Calculated properties

formula, space group, functional, result
MgNi₆Al₃, "P2₁/m, no. 11", r2SCAN meta-GGA, field gradient Vzz (Mg) 0.34 ×10²¹ V/m²; field gradient's asymmetry (Mg) 0.40; quadrupole coupling size (Mg) 1.64 MHz; highest NQR line (Mg) 0.478 MHz
Ag4In3Sn, Pmm2, r2SCAN meta-GGA, field gradient Vzz (Sn) 6.33 ×10²¹ V/m²; field gradient's asymmetry (Sn) 0.21
Sc₈Ru₂Ga, "Imm2, no. 44", r2SCAN meta-GGA, field gradient Vzz (Ru) 6.65 ×10²¹ V/m²; field gradient's asymmetry (Ru) 0.50; quadrupole coupling size (Ru) 74.0 MHz; highest NQR line (Ru) 21.2 MHz; field gradient Vzz (Ga) -2.45 ×10²¹ V/m²; field gradient's asymmetry (Ga) 0.75
Nb₆C₂N, "P-3m1, no. 164", r2SCAN meta-GGA, field gradient Vzz (C) 0.22 ×10²¹ V/m²; field gradient's asymmetry (C) 0.02
Rb₂Ag₂ThSe₄, "C2/m, no. 12", r²SCAN+rVV10, field gradient Vzz (Th) 15.2 ×10²¹ V/m²; field gradient's asymmetry (Th) 0.40; quadrupole coupling size (Th) 1143 MHz; highest NQR line (Th) 333 MHz
MnFePd₄, "Cmmm, no. 65", r2SCAN meta-GGA, field gradient Vzz (Mn) -1.39 ×10²¹ V/m²; field gradient's asymmetry (Mn) 0.13; quadrupole coupling size (Mn) 11.1 MHz; highest NQR line (Mn) 3.32 MHz; field gradient Vzz (Fe) -1.89 ×10²¹ V/m²; field gradient's asymmetry (Fe) 0.38
La₃Pd₄Cu₄, "Immm, no. 71", r2SCAN meta-GGA, field gradient Vzz (Pd) -2.51 ×10²¹ V/m²; field gradient's asymmetry (Pd) 0.84; quadrupole coupling size (Pd) 40.0 MHz; highest NQR line (Pd) 10.9 MHz
TiV2Se4, Fdd2, r2SCAN meta-GGA, field gradient Vzz (Ti) -3.62 ×10²¹ V/m²; field gradient's asymmetry (Ti) 0.52; quadrupole coupling size (Ti) 21.6 MHz; highest NQR line (Ti) 4.50 MHz; field gradient Vzz (V) -1.60 ×10²¹ V/m²; field gradient's asymmetry (V) 0.74
C₆H₈Br₂Cl₄N₄Pd, "C2/c, no. 15", r²SCAN+rVV10, field gradient Vzz (Br) 85.0 ×10²¹ V/m²; field gradient's asymmetry (Br) 0.05; quadrupole coupling size (Br) 634 MHz; highest NQR line (Br) 317 MHz
MgCrPt₆, "P4/mmm, no. 123", r2SCAN meta-GGA, field gradient Vzz (Mg) 0.08 ×10²¹ V/m²; field gradient's asymmetry (Mg) 0.00; quadrupole coupling size (Mg) 0.395 MHz; highest NQR line (Mg) 0.119 MHz
Li₂PbMgCl₆, "R3, no. 146", r2SCAN meta-GGA, field gradient Vzz (Pb) 4.76 ×10²¹ V/m²; field gradient's asymmetry (Pb) 0.00; field gradient Vzz (Mg) 0.055 ×10²¹ V/m²; field gradient's asymmetry (Mg) 0.00; quadrupole coupling size (Mg) 0.265 MHz; highest NQR line (Mg) 0.080 MHz
Cd₄Al₆MoO₁₆, "I-43m, no. 217", r2SCAN meta-GGA, field gradient Vzz (Cd) 10.2 ×10²¹ V/m²; field gradient's asymmetry (Cd) 0.00; field gradient Vzz (Al) 0.41 ×10²¹ V/m²; field gradient's asymmetry (Al) 0.00; quadrupole coupling size (Al) 1.46 MHz; highest NQR line (Al) 0.437 MHz
BaLa2NiO5, Immm, r²SCAN+U, field gradient Vzz (Ba) 10.3 ×10²¹ V/m²; field gradient's asymmetry (Ba) 0.62; quadrupole coupling size (Ba) 58.9 MHz; highest NQR line (Ba) 31.3 MHz; field gradient Vzz (La) -12.3 ×10²¹ V/m²; field gradient's asymmetry (La) 0.39
LaY₂Ni₂, "C2/c, no. 15", r2SCAN meta-GGA, field gradient Vzz (La) -5.05 ×10²¹ V/m²; field gradient's asymmetry (La) 0.31; quadrupole coupling size (La) 25.2 MHz; highest NQR line (La) 5.34 MHz; field gradient Vzz (Y) -4.53 ×10²¹ V/m²; field gradient's asymmetry (Y) 0.48
MnGa2O4, Fd-3m, r²SCAN+U, field gradient Vzz (Mn) 0.00 ×10²¹ V/m²; field gradient Vzz (Ga) -2.93 ×10²¹ V/m²; field gradient's asymmetry (Ga) 0.00; quadrupole coupling size (Ga) 12.1 MHz; highest NQR line (Ga) 6.05 MHz; field gradient Vzz (O) -1.41 ×10²¹ V/m²
MgNi₂Sn₄, "R-3m, no. 166", r2SCAN meta-GGA, field gradient Vzz (Mg) -1.99 ×10²¹ V/m²; field gradient's asymmetry (Mg) 0.00; quadrupole coupling size (Mg) 9.59 MHz; highest NQR line (Mg) 2.88 MHz; field gradient Vzz (Ni) 0.32 ×10²¹ V/m²; field gradient's asymmetry (Ni) 0.00
Hf₂ZnGa₃, "Cmmm, no. 65", r2SCAN meta-GGA, field gradient Vzz (Hf) 8.67 ×10²¹ V/m²; field gradient's asymmetry (Hf) 0.56; quadrupole coupling size (Hf) 707 MHz; highest NQR line (Hf) 146 MHz; field gradient Vzz (Zn) 4.57 ×10²¹ V/m²; field gradient's asymmetry (Zn) 0.13
Ag13Al2, P-1, r2SCAN meta-GGA, field gradient Vzz (Al) -0.37 ×10²¹ V/m²; field gradient's asymmetry (Al) 0.68; quadrupole coupling size (Al) 1.31 MHz; highest NQR line (Al) 0.366 MHz
C₁₂H₁₇ClFNO, "P2₁, no. 4", r²SCAN+rVV10, field gradient Vzz (O) -16.6 ×10²¹ V/m²; field gradient's asymmetry (O) 0.94; quadrupole coupling size (O) 10.2 MHz; highest NQR line (O) 2.74 MHz; field gradient Vzz (N) 1.95 ×10²¹ V/m²; field gradient's asymmetry (N) 0.93
Y₄Mg₃Zn, "P4/mmm, no. 123", r2SCAN meta-GGA, field gradient Vzz (Zn) -0.68 ×10²¹ V/m²; field gradient's asymmetry (Zn) 0.00; quadrupole coupling size (Zn) 2.00 MHz; highest NQR line (Zn) 0.601 MHz
Ca₃Pd₂Au₄, "C2/m, no. 12", r2SCAN meta-GGA, field gradient Vzz (Pd) 6.38 ×10²¹ V/m²; field gradient's asymmetry (Pd) 0.68; quadrupole coupling size (Pd) 102 MHz; highest NQR line (Pd) 28.4 MHz
K₃Y₃ZrSe₈, "R-3m, no. 166", r²SCAN+rVV10, field gradient Vzz (K) -1.59 ×10²¹ V/m²; field gradient's asymmetry (K) 0.24; quadrupole coupling size (K) 2.32 MHz; highest NQR line (K) 1.17 MHz; field gradient Vzz (Y) 1.45 ×10²¹ V/m²; field gradient's asymmetry (Y) 0.37
BiInS2, P21/m, r²SCAN+rVV10, field gradient Vzz (Bi) -30.7 ×10²¹ V/m²; field gradient's asymmetry (Bi) 0.37; quadrupole coupling size (Bi) 313 MHz; highest NQR line (Bi) 51.6 MHz; field gradient Vzz (In) -16.6 ×10²¹ V/m²; field gradient's asymmetry (In) 0.40
L12 Pd₃Au, -, r2SCAN meta-GGA, field gradient Vzz (Pd) 2.78 ×10²¹ V/m²; field gradient's asymmetry (Pd) 0.00; quadrupole coupling size (Pd) 44.4 MHz; highest NQR line (Pd) 13.3 MHz; field gradient Vzz (Au) 0.00 ×10²¹ V/m²